Computed values

| Crystal | Space group | Case | observed | Functional | Remark | Result |
|---|---|---|---|---|---|---|
| TaSiC2 | P-4m2 | - | - | GGA-PBE | - | density of electronic states g(E) within roughly 0.2 eV on either side of the Fermi level 0.526 states/eV per atom; avg. Fermi velocity vF 4.035 10⁵ m/s; Hill shear modulus 61.74 GPa; Young's modulus E in the Hill approximation 167.5 GPa; elastic constant C11 344.6 GPa; elastic constant C12 90.26 GPa |
| HfSnO4 | P-3m1 | - | - | DFT-LDA | doubtful | hole effective mass (harmonic mean over directions) 2.801 m_e |
| Ti5Al2C3 | R-3m | - | - | GGA-PBE | doubtful: it includes the strain energy of another functional's geometry | E_f -0.8 eV atom⁻¹ |
| AgIn | P4/mmm | +2% equibiaxial strain in (110) | - | GGA-PBEsol | - | mean atomic volume 20 Å³/atom |
| Sn3Ge2Si | P3m1 | - | - | revPBE | - | mean atomic volume 30 Å³/atom |
| Cu3Mg2CdAs4 | P-42m | - | - | RPBE | - | mean atomic volume 22 Å³/atom |
| TiWC | P3m1 | at 5 GPa | - | r2SCAN meta-GGA | without LO-TO splitting | highest-frequency Γ mode without LO–TO splitting 694 cm-1 |
| Cd2HgTe3 | I-4m2 | - | - | HSE06 hybrid DFT | - | calculated energy band gap 0.8 eV |
| Y3AlN4 | R-3m | in the Y3ScN4 lattice | - | DFT-LDA | - | bulk modulus B 153 GPa |
| rocksalt silver monochloride | - | uniaxially strained by +3% along [001], zero transverse strain | unstrained AgCl (Fm-3m): band gap = 3.3 eV (approximate) | PBE0@PBE | - | calculated energy band gap 3.0 eV |
| Zr2As3PS12 | Pm | +1.5% [001]/[010] shear strain | - | GGA-PBE | - | conduction-band effective mass 0.84 m_e |
| ScCu2GaO4 | P-3m1 | - | - | DFT-LDA | - | calculated energy band gap 0.9 eV |
| RbHgCrF6 | Imma | - | - | PBE+U | - | net magnetic moment μ 0.0 μB/atom |
| Al5BN3As3 | Cm | at a pressure of 3 GPa | - | GGA-PBEsol | - | mean atomic volume 14 Å³/atom |
| Hf3Zr3AlPb | R-3 | - | - | SevenNet-l3i5 (machine-learned potential) | - | min. optical phonon freq. at Γ (imag. as negative) 44.21 cm-1 |
| CuPt-ordered GaAs0.5Sb0.5 | R3m | at a pressure of 3 GPa | - | GGA-PBE | - | ΔV/V0 -4.952 % |
| copper antimony diselenide (CuSbSe2) | R3m | at a pressure of 1 GPa | - | GGA-PBE | - | density of electronic states g(E) within roughly 0.2 eV on either side of the Fermi level 0.447 states/eV per atom; avg. Fermi velocity vF 3.729 10⁵ m/s |
| ordered W0.5Mo0.5Se2 | P-6m2 | +1.2% equibiaxial strain in (0001) | - | PBE+D3(BJ) | - | mean atomic volume 20 Å³/atom |
| hcp cobalt metal | P63/mmc | initial structure: hcp | - | GGA-PBE | doubtful | avg. Fermi velocity vF 3.359 10⁵ m/s |
| TiCrCN | R3m | - | - | PET-OMat-S (machine-learned potential) | not the ground state; without LO-TO splitting | highest-frequency Γ mode without LO–TO splitting 667 cm-1 |
| MgY4ScRh2 | R-3m | - | - | PET-OMat-S (machine-learned potential) | without LO-TO splitting | highest-frequency Γ mode without LO–TO splitting 251 cm-1 |
| tetragonal rutile tin(IV) oxide | - | -1% [001] uniaxial strain | - | GGA-PBEsol | - | min. optical phonon freq. at Γ (imag. as negative) 100.2 cm-1 |
| chalcopyrite magnesium silicon arsenide | - | - | - | GGA-PBEsol | - | mean atomic volume 23 Å³/atom |
| AuBiTe2O8 | P2 | at 12 GPa | - | LAK | doubtful: the gap is so narrow that the bands may be crossed or inverted | calculated min. direct gap 0.234 eV |
| V3MoO6 | R3 | +0.8% equibiaxial strain in (0001) | - | GGA-PBEsol | - | mean atomic volume 10 Å³/atom |
| ZrPtS2Se2 | - | two-dimensional (2D) nanosheet, +1.5% uniaxial strain along the shortest lattice vector | - | MS2 | - | calculated energy band gap 0.9 eV |
| Ba3Mg2Hf3Sb10 | Amm2 | - | - | PET-OMat-S (machine-learned potential) | - | mean atomic volume 28 Å³/atom |
| ordered Sn0.1Si0.4Ge0.5 | Cm | - | - | GGA-PBEsol | - | E_f 0.0 eV atom⁻¹ |
| 3R-YCuO2 | - | - | YCuO2 (phase not stated): optical gap = 3.5 eV | TASK | - | calculated energy band gap 3.5 eV |
| GdZn2 | P6/mmm | at a pressure of 3 GPa | - | GGA-PBE | - | avg. Fermi velocity vF 4.666 10⁵ m/s; spin polarization near the Fermi level 16.15 %; maximum atom-resolved spin moment 7.382 Bohr magnetons |
| AlB3N3P | P3m1 | at a pressure of 1.5 GPa | - | PBE+D3(BJ) | - | unit-cell parameter a 2.564 angstrom; cell parameter along the c axis 11.48 angstrom; mass per unit volume 3.362 g/cc; average distance from each atom to its closest neighbor 1.672 angstrom; min. B–1NN distance 1.558 angstrom; maximum distance from B to its first-shell neighbors 1.609 angstrom |
| AuAgSb | P4/nmm | - | - | vdW-DF2 | doubtful: it includes the strain energy of another functional's geometry | E_f 0.3 eV atom⁻¹ |